First-principles data

According to r2SCAN+rVV10, harmonic, CdI2-type RhTe$_2$ has a lowest phonon among the waves that double the cell (negative if imaginary) by r2SCAN of 32 cm⁻¹, a highest phonon at Γ without the LO shift by r2SCAN of 193 cm⁻¹, a lowest optical phonon at Γ (negative if imaginary) by r2SCAN of 118 cm⁻¹, a mean phonon frequency by r2SCAN of 128 cm⁻¹, a zero-point energy by r2SCAN of 23.8 meV per atom and a ratio of the lowest phonon gap's upper edge to its lower (1 if there is no gap) by r2SCAN of 1.07.
According to AMSET without the carriers' screening of phonons (r2SCAN's bands fitted to HSE06's, with spin-orbit coupling), MgSb$_2$Te$_2$Se$_2$ [R$\bar{3}$m, no. 166] (temperature: 600, bands: hse06, carriers: electrons, doping: 19) has a mobility of electrons at 600 K by AMSET of 104 cm²/(V s), a mobility of electrons at 600 K by AMSET along the second-best axis of 140 cm²/(V s), a share of polar phonons in the pure crystal's scattering of electrons at 600 K of 96 %, a rate at which polar phonons scatter electrons in the pure crystal at 600 K of 84.5 per ps, a mobility with 10¹⁹ electrons per cm³ at 600 K by AMSET of 84 cm²/(V s) and a conductivity with 10¹⁹ electrons per cm³ at 600 K by AMSET of 135 S/cm.
According to r2SCAN meta-GGA, BaCaAg4 [P6/mmm] has a density of 6.38 g/cm³, an energy above competing phases of 0 meV/atom, a cohesive energy of 2.89 eV/atom and a states at Fermi level of 0.30 per eV per atom.
According to r2SCAN meta-GGA, Te$_9$S [P3$_1$21, no. 152] has a volume of 35.3 Å³ per atom.
According to HSE06, with r2SCAN's spin-orbit correction, InGaSe3 [Cc] (wavelength: 470, thickness: 400, diameter: 20, bias: 0.8, gap: HSE06, bands: semilocal) has a calculated band gap in the photodiode of 1.75 eV.
At the r2SCAN+U level, KDy$_2$CuO$_4$ [P2/m, no. 10] shows a highest vibration at Γ, without the longitudinal shift of 620 cm⁻¹, a share of the strongest infrared line in the strength of all of 34 %, a strength of the strongest infrared line of 1646 km/mol per formula unit, a strength per volume of all the infrared lines of 38.12 km/mol per Å³ and a frequency of the strongest infrared line of 283 cm⁻¹.
According to r2SCAN meta-GGA, NaLuF$_4$ [C2/m, no. 12] has a formation energy of -3.92 eV per atom.
According to r2SCAN meta-GGA, the (310) Pt$_3$Cu$_2$In$_3$ surface [Cmcm, no. 63] has a surface energy of 1.19 J/m².
At the HSE06 hybrid DFT level, Sn2GeTe3 [P3m1] shows a calculated least direct gap of 0.73 eV.
According to r2SCAN+rVV10, Ba2AuAs [Fm-3m] (temperature: 300) has a lattice thermal conductivity along c at 300 K by the Boltzmann equation in r2SCAN of 1.01 W/(m K).
According to r2SCAN meta-GGA, the (10$\bar{1}$0) α-HgS surface [P3$_1$21, no. 152] has a surface energy of 0.16 J/m².
At the HSE06 hybrid DFT level, Li$_3$LaTi$_2$Ta$_2$O$_{12}$ [Pn$\bar{3}$, no. 201] shows a calculated band gap of 3.93 eV.
At the r2SCAN meta-GGA level, ScSe$_2$ [C2/m, no. 12] shows a lattice thermal conductivity in its best direction at 300 K by the Boltzmann equation in r2SCAN of 7.65 W/(m K).
At the r2SCAN meta-GGA level, the (100) CaAuGa surface [Pnma, no. 62] shows a surface energy of 1.01 J/m².
At the r2SCAN meta-GGA level, Cs4NbInP4 [P21212] shows a formation energy of -0.66 eV per atom.
At the DFT (PBEsol) level, Hf$_4$MoN$_2$ [I4/mmm, no. 139] shows a shear modulus of 99 GPa and a Young's modulus of 256 GPa.
At the r2SCAN+rVV10 level, Zr$_2$Ni$_2$InBi [I$\bar{4}$2d, no. 122] (temperature: 300) shows a lattice thermal conductivity in its best direction at 300 K by the Boltzmann equation in r2SCAN of 11.20 W/(m K), a mean lattice thermal conductivity with one isotope of each element at 300 K by the Boltzmann equation in r2SCAN of 10.72 W/(m K), a share of the heat-carrying phonons' scattering that is by four-phonon collisions at 300 K by the Boltzmann equation in r2SCAN of 3.0 %, a free path beyond which half of the heat is carried at 300 K by the Boltzmann equation in r2SCAN of 71.4 nm, a lattice thermal conductivity along a at 300 K by the Boltzmann equation in r2SCAN of 11.20 W/(m K) and a lattice thermal conductivity along b at 300 K by the Boltzmann equation in r2SCAN of 11.20 W/(m K).
According to r2SCAN meta-GGA, the (100) surface of half-Heusler LuNiSb [F-43m] (no spin) has a work function of 3.37 eV.
At the Eliashberg theory (on r2SCAN's linear response, with PBEsol's spin-orbit correction) level, Ti4TaN5 [I4/m] (spin-orbit: if heavy) shows a coherence length without defects of 30 nm, a spread of the superconducting gap over the Fermi surface in r2SCAN, with any correction for spin-orbit coupling of 34 % and a product of λ and the phonons' mean square energy in r2SCAN, with any correction for spin-orbit coupling of 1186 meV².
According to r2SCAN meta-GGA, Fe$_4$CoNi [C2/m, no. 12] has a largest atomic moment of 2.86 μB, a magnetisation of 2.33 T, a size of the spin polarisation at Fermi level of 71 % and a lead of parallel spins over the best other order of 163 meV per magnetic atom.
At the PBE0 level, SrAcGaTiO$_6$ [R3, no. 146] (without spin polarization) shows a calculated least direct gap of 5.71 eV and a density of 7.30 g/cm³.
According to r2SCAN with the gap of HSE06, with independent particles, Mg2CdN2 [I4/mmm] has a film's extinction coefficient k at 193 nm of 1.67 and a film's refractive index n at 193 nm of 1.67.
According to phonons at Γ and the response to a field (r2SCAN), CaZnSbBr [P$\bar{3}$m1, no. 164] (temperature: 900, bands: hse06, carriers: electrons, doping: 19) has a static permittivity, as AMSET was given it of 11.1 and a polar phonon's effective energy of 26 meV.
At the HSE06 hybrid DFT level, MnRh$_2$O$_4$ [P2/m, no. 10] shows a free path beyond which half of the heat is carried at 300 K by the Boltzmann equation in HSE06 of 10.4 nm and a share of the heat-carrying phonons' scattering that is by four-phonon collisions at 300 K by the Boltzmann equation in HSE06 of 16.9 %.
According to Meep, on r2SCAN+rVV10 with the gap of HSE06, Sc$_2$SnSe$_4$ [Cmcm, no. 63] has a wire-grid extinction ratio at 365 nm of 30.6 dB and a wire-grid transmittance at 365 nm of 62 %.
According to r2SCAN meta-GGA, the (10-11) surface of HfN [P63/mmc] has a surface energy of 2.33 J/m².
According to r2SCAN meta-GGA, the (310) CaPt$_4$Sn$_{12}$ surface [Im$\bar{3}$, no. 204] has a surface energy of 0.79 J/m².
At the Boltzmann equation in r2SCAN level, K2TlGaSn4 [Cc] (temperature: 300) shows a mean lattice thermal conductivity at 300 K by the Boltzmann equation in r2SCAN of 0.85 W/(m K), a lattice thermal conductivity in its worst direction at 300 K by the Boltzmann equation in r2SCAN of 0.80 W/(m K), a ratio of the best direction's lattice thermal conductivity to the worst's at 300 K by the Boltzmann equation in r2SCAN of 1.16, a mean width of the phonons, as a share of their frequency, at 300 K by the Boltzmann equation in r2SCAN of 3.08 % and a share of the lattice thermal conductivity that is tunnelling between modes at 300 K by the Boltzmann equation in r2SCAN of 15.36 %.
At the HSE06 hybrid DFT level, Cu3CoRh2O6 [P-3m1] (temperature: 300) shows a lattice thermal conductivity along c at 300 K by the Boltzmann equation in HSE06 of 66.65 W/(m K).
According to r2SCAN meta-GGA, SrGaC$_3$ [P6/mmm, no. 191] has a net magnetic moment of 0.00 μB per atom.
At the HSE06 hybrid DFT level, Bi2O2Te [I4/mmm] shows a calculated least direct gap of 1.72 eV.
At the r2SCAN meta-GGA level, (NH$_4$)$_2$PbBiTe$_2$F$_3$ [R3m, no. 160] shows a net magnetic moment of 0.00 μB per atom.